Simulation summary

Compound & Symmetry & Theory & E_form [eV atom⁻¹] \\
\hline
La2TiRuO6 & P4/mmm, No. 123 & PBEsol & -2.8 \\
RhCuAl4 & P4/mmm, No. 123 & PBEsol & -0.4 \\
Ba4Se3S5 & P1, No. 1 & r²SCAN & -1.7 \\
SnSi3O8 & Immm, No. 71 & SevenNet-l3i5 (machine-learned potential) & -2.2 \\